Computed values

Compound	Symmetry	Case	Theory	Remark	Result
Al<sub>2</sub>Au<sub>3</sub>Pd<sub>3</sub>	R-3m, #166	using the Pd<sub>3</sub>Au<sub>3</sub>Sn<sub>2</sub> cell parameters	rev-vdW-DF2	-	density of states within about 0.2 eV of the Fermi energy 0.388 states/eV per atom
SnGe	Cm, #8	+1% (001) biaxial strain	PBEsol+SOC	-	density of states within about 0.2 eV of the Fermi energy 0.446 states/eV per atom
AlCoCu	Pmmm, #47	using the CuRhAl cell parameters	DFT (PBEsol)	-	density of states within about 0.2 eV of the Fermi energy 0.667 states/eV per atom; mean magnitude of the group velocity on the Fermi surface 4.208 10⁵ m/s; shear modulus (VRH average) 45.33 GPa; Young's modulus (Voigt–Reuss–Hill average) 111.5 GPa; maximum spin magnetic moment on a single atom 0.000 Bohr magnetons; ν (Hill average) 0.230
SnSb (tin antimonide)	P4/mmm, #123	-	DFT (PBEsol)	-	density of states within about 0.2 eV of the Fermi energy 0.570 states/eV per atom
SnPbAg<sub>2</sub>S<sub>4</sub>	C2/m, #12	uniaxially strained by +1.6% along [100]	rSCAN	-	density of states within about 0.2 eV of the Fermi energy 0.201 states/eV per atom
FeNi3B2	Fmm2	+1.5% biaxial strain in the (100) plane, other dimensions held	DFT (PBEsol)	-	density of states within about 0.2 eV of the Fermi energy 0.811 states/eV per atom; spin polarization near E<sub>F</sub> -32.73 %; maximum spin magnetic moment on a single atom 2.135 Bohr magnetons
VCuS<sub>2</sub>	P-3m1, #164	-	DFT (PBE)	not the ground state	density of states within about 0.2 eV of the Fermi energy 0.967 states/eV per atom; mean magnitude of the group velocity on the Fermi surface 1.275 10⁵ m/s; spin polarization near E<sub>F</sub> 91.93 %; maximum spin magnetic moment on a single atom 1.667 Bohr magnetons
MoNbSi	P-62m, #189	-	DFT (PBE)	-	density of states within about 0.2 eV of the Fermi energy 0.409 states/eV per atom